## AgCeRbSe₃ [Cmcm, no. 63]
r²SCAN+rVV10 results
electron density of states mass: 37 m_e
effective density of conduction states at 300 K: 5.6e+21 per cm³
distance to the next conduction band: 0.00 eV
hole mass: 1.4 m_e
hole density of states mass: 2.6 m_e
effective density of valence states at 300 K: 1e+20 per cm³